With r2SCAN meta-GGA, we obtain for chalcopyrite AgAlS$_2$ a STH level depth of 0.29 eV and a self-trapped hole (STH) binding energy of 0.06 eV.

Calculations on Cd(C$_4$H$_3$O$_2$N$_2$)Cl·H$_2$O [P2$_1$/c] with r2SCAN+rVV10 yield a STH level depth of 1.20 eV and a self-trapped hole (STH) binding energy of 0.54 eV.

With r2SCAN meta-GGA, we obtain for K$_2$SnTe$_3$ [P-1] a STH level depth of 1.09 eV and a self-trapped hole (STH) binding energy of 0.39 eV.

With r2SCAN meta-GGA, we obtain for eitelite Na$_2$Mg(CO$_3$)$_2$ a STH level depth of 2.46 eV and a self-trapped hole (STH) binding energy of 1.148 eV.

Calculations on TiO(SO$_4$) [C2/c] with r2SCAN meta-GGA yield a STH level depth of 2.39 eV and a self-trapped hole (STH) binding energy of 1.03 eV.

Calculations on Sm2(SeO3)3 [P-1] with r2SCAN meta-GGA yield a STH level depth of 1.97 eV and a self-trapped hole (STH) binding energy of 0.833 eV.

Calculations on K2Pt(CN)6 [P-31m] with r2SCAN+rVV10 yield a STH level depth of 0.84 eV and a self-trapped hole (STH) binding energy of 0.31 eV.

Calculations on Ca2InTaO6 [P21/c] with r2SCAN meta-GGA yield a STH level depth of 1.93 eV and a self-trapped hole (STH) binding energy of 0.69 eV.

With r2SCAN meta-GGA, we obtain for Na$_6$MgAl$_4$Si$_{13}$O$_{36}$ [C2] a STH level depth of 2.68 eV and a self-trapped hole (STH) binding energy of 1.194 eV.

With r2SCAN meta-GGA, we obtain for Al2SeS2 [I41md] a STH level depth of 0.69 eV and a self-trapped hole (STH) binding energy of 0.26 eV.

With r2SCAN meta-GGA, we obtain for Hf$_3$GeO$_8$ [I-42m] a STH level depth of 1.52 eV, a self-trapped hole (STH) binding energy of 0.49 eV and an O-centered hole polaron level depth of 1.52 eV.

Calculations on carlfriesite (CaTe$_3$O$_8$) with r2SCAN+rVV10 yield a STH level depth of 1.23 eV and a self-trapped hole (STH) binding energy of 0.40 eV.

Calculations on Li$_3$AsO$_4$ [Pmn2$_1$] with r2SCAN meta-GGA yield a STH level depth of 2.45 eV and a self-trapped hole (STH) binding energy of 0.88 eV.

With r2SCAN+rVV10, we obtain for SnC$_6$P$_2$H$_{18}$Cl$_4$ [P2$_1$/c] a STH level depth of 2.46 eV and a self-trapped hole (STH) binding energy of 0.622 eV.

Calculations on MgB$_2$O$_4$ [C2/c] with r2SCAN meta-GGA yield a STH level depth of 2.35 eV and a self-trapped hole (STH) binding energy of 0.906 eV.

With r2SCAN meta-GGA, we obtain for In(SeO3)(OH) [P-1] a STH level depth of 1.93 eV and a self-trapped hole (STH) binding energy of 0.75 eV.

Calculations on Ag$_2$W$_2$O$_7$ [P-1] with r2SCAN meta-GGA yield a STH level depth of 0.57 eV and a self-trapped hole (STH) binding energy of 0.21 eV.

With r2SCAN+rVV10, we obtain for beta-TaON [P2$_1$/c] a STH level depth of 0.70 eV and a self-trapped hole (STH) binding energy of 0.065 eV.

Calculations on BaZnGaF7 [P21/c] with r2SCAN meta-GGA yield a STH level depth of 3.26 eV and a self-trapped hole (STH) binding energy of 1.512 eV.

Calculations on Hf$_7$TiO$_{16}$ [P-1] with r2SCAN meta-GGA yield a STH level depth of 1.25 eV and a self-trapped hole (STH) binding energy of 0.362 eV.

Calculations on orthorhombic perovskite ScAlO$_3$ with r2SCAN meta-GGA yield a STH level depth of 1.77 eV and a self-trapped hole (STH) binding energy of 0.429 eV.

With r2SCAN meta-GGA, we obtain for KSbClF3 [Pbca] a STH level depth of 2.91 eV, a self-trapped hole (STH) binding energy of 1.27 eV and an activation energy for hole hopping of 0.442 eV.

With r2SCAN meta-GGA, we obtain for Bi$_{12}$TiO$_{20}$ [I23] a STH level depth of 0.95 eV and a self-trapped hole (STH) binding energy of 0.26 eV.

Calculations on RbLiZn2O3 [P42/mnm] with r2SCAN+rVV10 yield a STH level depth of 1.15 eV and a self-trapped hole (STH) binding energy of 0.31 eV.

With r2SCAN meta-GGA, we obtain for Cs2HfO3 [Cmcm] a STH level depth of 2.15 eV and a self-trapped hole (STH) binding energy of 0.75 eV.

With r2SCAN meta-GGA, we obtain for witherite (BaCO3) [Pnma] a STH level depth of 1.88 eV and a self-trapped hole (STH) binding energy of 0.822 eV.

Calculations on Rb$_2$LiAsO$_4$ [Cmc2$_1$] with r2SCAN meta-GGA yield a STH level depth of 2.26 eV and a self-trapped hole (STH) binding energy of 0.78 eV.

With r2SCAN meta-GGA, we obtain for Li$_6$Zr$_2$O$_7$ [C2/c] a STH level depth of 2.36 eV and a self-trapped hole (STH) binding energy of 0.876 eV.

Calculations on Ca$_2$SnO$_4$ [Pbam] with r2SCAN meta-GGA yield a STH level depth of 1.58 eV, a self-trapped hole (STH) binding energy of 0.57 eV and an O-centered hole polaron level depth of 1.58 eV.

With r2SCAN+rVV10, we obtain for ZrP$_2$O$_7$ [Pnnm] a STH level depth of 2.40 eV and a self-trapped hole (STH) binding energy of 0.889 eV.

With r2SCAN+rVV10, we obtain for scheelite ZrGeO$_4$ a STH level depth of 1.45 eV and a self-trapped hole (STH) binding energy of 0.46 eV.

With r2SCAN+rVV10, we obtain for CClF$_3$ [Cmc2$_1$] a STH level depth of 1.86 eV, a self-trapped hole (STH) binding energy of 0.59 eV and an activation energy for hole hopping of 0.077 eV.